Ga1 N1, V_Ga defect, charge -1, spin 1, about Cs symmetry, nucleus: Ga with 4 N at 1.87 to 2.01 Å, 4.68 Å from the atom with the most spin by r2SCAN on HSE06 geometries -> ⁶⁹Ga nuclear quadrupole coupling eQV_zz/h -26.1 MHz, ∫(ρ↑ − ρ↓) dV over the atom's Voronoi cell 0.001 electrons